Computed values

Task: estimate the HSE06 result for a Zn vacancy paired with Sn on the Zn site (V_Zn–Sn_Zn) in ZnO (charge +2, spin 1, about Cs symmetry, nucleus: Zn with 4 O at 1.94 to 2.01 Å, 2.01 Å from the atom with the most spin, mean of 2 alike) (remark: the isotropic part lacks core polarization).
Answer: smallest-magnitude principal value of the ⁶⁷Zn hyperfine tensor -8.69 MHz, principal component of A(⁶⁷Zn) with the second-largest absolute value -9.24 MHz and zinc-67 hyperfine interaction along the principal axis of strongest coupling -11.9 MHz